| formula | symmetry | method | result |
|---|---|---|---|
| Ti4N | Cmmm | r2SCAN meta-GGA | field gradient Vzz (N) -0.53 ×10²¹ V/m²; field gradient's asymmetry (N) 0.77; quadrupole coupling size (N) 0.262 MHz; highest NQR line (N) 0.247 MHz |
| CoPtIrO6 | P-31c | r²SCAN+U | field gradient Vzz (Co) 10.1 ×10²¹ V/m²; field gradient's asymmetry (Co) 0.00; quadrupole coupling size (Co) 103 MHz; highest NQR line (Co) 22.0 MHz; field gradient Vzz (O) -9.63 ×10²¹ V/m²; field gradient's asymmetry (O) 0.43 |